Simulation summary

Formula; Space group; System; Functional; Remark; Result
Ag2MnTeO6; P-31c; -; r2SCAN+U; the magnetic order is undecided; net spin moment 0.00 μB per atom
tetragonal HgAl₂S₄(110) slab; I4̄2m; slab: large; the study of adsorption in HSE06+D4 (starting from r2SCAN+rVV10's structures); -; CO adsorption energy (HSE06+D4) -0.21 eV
Na7CuGa8Si16O48; C2; -; r2SCAN; -; enthalpy of formation -2.64 eV atom⁻¹
monoclinic InTaF₆; P2/c; -; r2SCAN; -; mean atomic volume 17.0 Å3/atom
cubic CdZn₇Se₈; F4̄3m; -; r2SCAN; -; "D_calc 5.32 g/cm3; energy above the convex hull of competing phases 12 meV per atom; cohesion energy 2.80 eV atom⁻¹"
monoclinic Ag₂SiO₃(001) slab; C2/c; -; r2SCAN; -; ionization energy 5.59 eV
RhPt5Ge2; P21/m; -; r2SCAN; -; net spin moment 0.00 μB per atom
cubic ZnIn₂Se₂S₂; F4̄3m; -; r2SCAN; -; net spin moment 0.00 μB per atom
tetragonal KPtGa₆(001) slab; P4/nmm; -; r2SCAN; -; surface energy γ 0.70 J/m2
SmTe2I; Cmcm; -; r2SCAN+rVV10; -; mean atomic volume 36.4 Å3/atom
cubic PdInGa(210) slab; F4̄3m; -; r2SCAN; -; electron work function 4.17 eV
triclinic PbGe₂₄Si₁₁O₇₂; P1; -; r2SCAN; -; net spin moment 0.00 μB per atom